Computed values

WCu2Br6 (R-3, rhombohedral) by HSEsol => highest spin magnetic moment among all atomic sites 1.547 Bohr magnetons
HfFe2CaO6 (R3, rhombohedral) by MS-B86bl (remark: not the ground state) => highest spin magnetic moment among all atomic sites 4.115 Bohr magnetons
WMoV2O10 (P-4, tetragonal) by DFT-PBEsol (remark: not the ground state) => highest spin magnetic moment among all atomic sites 0.990 Bohr magnetons
CaMgVI6 (P312) by vdW-DF-cx => highest spin magnetic moment among all atomic sites 2.792 Bohr magnetons